* VTaO<sub>4</sub> [Cmmm, No. 65], on the lattice of TaNbO4: DFT-PBE mean nearest-neighbour distance 2.017 Å, mean distance between the vanadium site and the 6 closest atoms 2.068 Å
* CdSe, 2D sheet: DFT-PBEsol mean nearest-neighbour distance 2.729 Å, thickness between the outermost atoms 3.237 Å, a-axis length 3.863 Å, mean distance between the cadmium site and the 3 closest atoms 2.762 Å
* ZnSe [P4/nmm, No. 129], +3% biaxial strain in the (001) plane, other dimensions held: PBE+D3(BJ) mean nearest-neighbour distance 2.541 Å, shortest Zn nearest-neighbour distance 2.541 Å, d<sub>max</sub> from Zn to its first coordination shell 2.541 Å
* ordered Sn<sub>0.5</sub>Ge<sub>0.5</sub>F<sub>4</sub>, 2D sheet, on the lattice of TiSnF8: DFT-PBE mean nearest-neighbour distance 1.859 Å, thickness between the outermost atoms 3.790 Å, mean distance between the germanium site and the 6 closest atoms 1.865 Å